Compound & Case & Functional & Remark & Spin splitting of the conduction band edge (minority minus majority) [eV] \\
\hline
diamond:Al (Fd-3m host, 1.56% Al occupancy of the C sites, 2.8×10²¹ dopants per cm³) & periodic array of neutral dopants, at the undoped r2SCAN lattice, no spin-orbit coupling & HSE06 on r2SCAN geometries & not checked against measurements; unreliable, as the coarse k-mesh may polarize the carriers falsely; its carriers are neither clearly free nor bound & 0.015 \\